Simulation summary

- orthorhombic C6H8MnO4S2 (space group P21212): r2SCAN+rVV10 m_h* (∥ b) 8.7 m_0, hole effective mass along [001] 15 m_0
- Co4Pd3 (space group I4/mmm): r²SCAN ε_2 at 3 eV excluding the intraband (Drude) term 11, ε_2 at 5 eV excluding the intraband (Drude) term 4.8
- monoclinic Ac1 Co4 O8 (space group C2/m): r2SCAN+U largest sphere-integrated spin magnetisation 1.00 Bohr magnetons
- orthorhombic Cr1 Pt6 Rh5 (space group Immm): r²SCAN density of electronic states at ε_F 1.29 per eV per atom
- Pb2TiO4 (space group Pnma): r²SCAN energy offset between the first and second valence bands 0.00 eV
- triclinic C10H14MgN4O8 (space group P-1): r2SCAN+rVV10 energy offset between the first and second valence bands 0.00 eV
- rhombohedral As3 La8 S1 Te4 (space group R-3m): r2SCAN+rVV10 calculated electronic band gap E_g with SOC included 0.00 eV
- orthorhombic Fe1 Pt2 (space group Cmcm): r²SCAN ρλ figure of merit along the worst transport axis 18.4 ×10⁻¹⁶ Ω m², transport spin polarization P_t 45 %
- monoclinic Ac2 Np1 O8 Rb1 (space group P2/m): r2SCAN+SOC r2SCAN+SOC band gap 0.60 eV
- triclinic C24H30Cl4N4O2 (space group P-1): r2SCAN+rVV10 shifted to the HSE06 gap direct absorption onset at α = 1 μm⁻¹ 3.63 eV, calculated absorption threshold measured from the band-gap energy 0.02 eV, direct absorption onset at α = 10 μm⁻¹ 4.15 eV, α_direct at λ = 589 nm 0.00 per μm, limiting efficiency of a 0.5-micrometre-thick solar cell based on the direct absorption spectrum 0.6 %
- In2SnTe4 (space group P-42m): r2SCAN+rVV10 calculated E_g 0.12 eV
- monoclinic CH4N8O4 (space group Pc): r2SCAN+rVV10 average C Bader charge 1.77 e, average H Bader charge 0.55 e, average O Bader charge -0.52 e, average N Bader charge -0.24 e